DFT results

Crystal & Case & Functional & Remark & Result \\
\hline
bare Ru(0001) & reaction Hf(MeCp)2Me2 → Hf(MeCp)Me2* + MeCp* (Hf(MeCp)2Me2 = dimethylbis(methylcyclopentadienyl)hafnium) at a full inhibitor layer of butanethiol (bound by BuSH → C4H9S* + ½ H2; 5.7 per nm²), 1.57 nm² cell & optB88-vdW//r2SCAN+rVV10 & not checked against measurements; a surface atom is drawn up, over an unknown barrier; the top may be a constrained point on the way into the layer & apparent activation energy relative to the separated reactants 6.58 eV; shift of the transition-state energy by the inhibitor, inhibited less uninhibited surface, each at its best site 8.60 eV \\
bare W(110) & reaction Hf(NMe2)4 → Hf(NMe2)3* + NMe2* (Hf(NMe2)4 = tetrakis(dimethylamido)hafnium) at a full inhibitor layer of phenol (bound by phenol → C6H5O* + ½ H2; 2.7 per nm²), 1.48 nm² cell & optB88-vdW//r2SCAN+rVV10 & not checked against measurements & apparent activation energy relative to the separated reactants 0.38 eV; activation energy from the adsorbed state 1.57 eV; shift of the transition-state energy by the inhibitor, inhibited less uninhibited surface, each at its best site 3.34 eV; reaction energy from the separated reactants to the adsorbed products -0.47 eV \\
amorphous SiO2 with 4.1 OH per nm² & reaction O-H* + Ir(MeCp)(chd) → O-Ir(chd)* + MeCpH (Ir(MeCp)(chd) = (1,3-cyclohexadiene)(methylcyclopentadienyl)iridium) at a full inhibitor layer of (dimethylamino)trimethylsilane (bound by SiMe3(NMe2) + H* → SiC3H9* + C2H7N; 2.8 per nm²), 1.45 nm² cell & optB88-vdW//r2SCAN+rVV10 & not checked against measurements; from a constrained structure, not a true saddle; one patch of a glass that a learned potential made; the slab has a lower form & apparent activation energy relative to the separated reactants 3.08 eV; activation energy from the adsorbed state 3.92 eV; shift of the transition-state energy by the inhibitor, inhibited less uninhibited surface, each at its best site 2.71 eV \\
clean Cu(100) surface & reaction HfCp(NMe2)3 → Hf(NMe2)3* + C5H5* (HfCp(NMe2)3 = (cyclopentadienyl)tris(dimethylamido)hafnium), 1.01 nm² cell & r2SCAN+rVV10 & this method missed its lab check on barriers; a higher saddle may lie on the way & apparent activation energy relative to the separated reactants -0.97 eV \\
a-HfO$_2$ (6.7 OH/nm²) & reaction O-H* + Hf(MeCp)2Me(OMe) → O-Hf(MeCp)2Me* + MeOH (Hf(MeCp)2Me(OMe) = methoxo(methyl)bis(methylcyclopentadienyl)hafnium) at a full inhibitor layer of ethanol (bound by EtOH + OH* → C2H5O* + H2O; 5.9 per nm²), 1.19 nm² cell & ωB97M-V//r2SCAN+rVV10 & not checked against measurements; a surface atom is drawn up, over an unknown barrier; an unconfirmed saddle; one patch of a glass that a learned potential made & apparent activation energy relative to the separated reactants 1.96 eV; activation energy from the adsorbed state 2.98 eV; shift of the transition-state energy by the inhibitor, inhibited less uninhibited surface, each at its best site 2.70 eV \\
amorphous MoO$_3$ with 4.1 OH/nm² (model of the native oxide on Mo) & reaction O-[C4H12NSi]* + MoO2Cl2 → O-MoO2Cl* + [C4H12NSi]Cl at a full inhibitor layer of bis(dimethylamino)dimethylsilane (bound by SiMe2(NMe2)2 + H* → SiC4H12N* + C2H7N; 2.0 per nm²), less one molecule per cell,, 1.46 nm² cell & rev-vdW-DF2//r2SCAN+rVV10 & not checked against measurements; one patch of a glass that a learned potential made & apparent activation energy relative to the separated reactants 0.85 eV; activation energy from the adsorbed state 1.42 eV; reaction energy from the separated reactants to the adsorbed products -0.01 eV; overall energy change of reaction from isolated reactants to isolated products 0.66 eV \\
pristine (100) surface of TiN & reaction [CH3O3S]* + MoCl5 → Cl* + [CH3O3S]MoCl4* at a full inhibitor layer of methanesulfonic acid (bound by MeSO3H → CH3SO3* + ½ H2; 5.6 per nm²), less one molecule per cell,, 1.78 nm² cell & optB88-vdW//r2SCAN+rVV10 & not checked against measurements; from a constrained structure, not a true saddle & apparent activation energy relative to the separated reactants 2.63 eV \\
model Ru native oxide: disordered RuO$_2$ overlayer on Ru(0001), 3.8 OH per nm² & reaction O-H* + Ru(tmm)(CO)3 → O-Ru(CO)3(tmm·H)* (Ru(tmm)(CO)3 = tricarbonyl(trimethylenemethane)ruthenium) at a full inhibitor layer of bis(dimethylamino)dimethylsilane (bound by SiMe2(NMe2)2 + H* → SiC4H12N* + C2H7N; 1.9 per nm²), less one molecule per cell,, 1.57 nm² cell & r2SCAN+rVV10 & not checked against measurements; from a constrained structure, not a true saddle; one patch of a glass that a learned potential made; the true top may be higher & apparent activation energy relative to the separated reactants 0.03 eV; shift of the transition-state energy by the inhibitor, inhibited less uninhibited surface, each at its best site 0.12 eV \\
clean Mo(110) surface & reaction [C5H4N]* + MoF6 → F* + [C5H4N]MoF5* at a full inhibitor layer of pyridine (bound by pyridine → C5H4N* + ½ H2; 4.6 per nm²), 1.54 nm² cell & r2SCAN+rVV10 & not checked against measurements; from a constrained structure, not a true saddle & apparent activation energy relative to the separated reactants -0.93 eV \\
amorphous Si$_3$N$_4$ surface with 4.3 NH$_2$ nm⁻² and 4.3 NH nm⁻² & reaction N-H* + Hf(NMe2)4 → N-Hf(NMe2)3* + HNMe2 (Hf(NMe2)4 = tetrakis(dimethylamido)hafnium) at a full inhibitor layer of pinacolborane (bound by HBpin + H* → BC6H12O2* + H2; 1.7 per nm²), less one molecule per cell,, 1.16 nm² cell & r2SCAN+rVV10 & not checked against measurements; its edge-sharing tetrahedra may be unusually reactive; one patch of a glass that a learned potential made; the slab has a lower form & apparent activation energy relative to the separated reactants -1.08 eV; shift of the transition-state energy by the inhibitor, inhibited less uninhibited surface, each at its best site -0.17 eV; reaction energy from the separated reactants to the adsorbed products -1.21 eV; overall energy change of reaction from isolated reactants to isolated products -0.57 eV \\
a-Al$_2$O$_3$ (7.2 OH/nm²) & reaction [C8H17O3P]H* + MoO2Cl2 → [C8H17O3P]MoO2Cl* + HCl at a full inhibitor layer of octylphosphonic acid (bound by OctPO3H2 → OctPO3H2*; 4.5 per nm²), 1.11 nm² cell & ωB97M-V//r2SCAN+rVV10 & not checked against measurements; from a constrained structure, not a true saddle; one patch of a glass that a learned potential made; the constraint may raise the top; the products lie above the transition state; the reference layer relaxed to a lower form; the slab has a lower form & apparent activation energy relative to the separated reactants 0.62 eV \\